Computed values

1. Ba3PbW2O6F8 [P1]: GGA-PBEsol E_f -2.99 eV per atom
2. hexagonal vanadium digermanide (VGe2) [P6222]: GGA-PBEsol E_f -0.27 eV per atom